## Pb2Bi2Fe2ZrTiO12 (C2)
HSEsol results
remark: not the ground state
net magnetization: 0.50 μB per atom

## RhCo (R-3m), (10-11) surface, 9.0 Å film
r2SCAN results
net magnetization: 1.34 μB per atom